Task: estimate the r²SCAN result for S-doped Σ7 (21-30)[0001] symmetric tilt grain boundary of hcp Ru (solute replacing Ru at 0.9 Å from the GB plane, coverage of 1 atom per 0.61 nm²) (remark: this method missed its lab check).
Answer: E_seg vs. substitutional solute in bulk Ru (E_seg < 0: segregation favored) -1.87 eV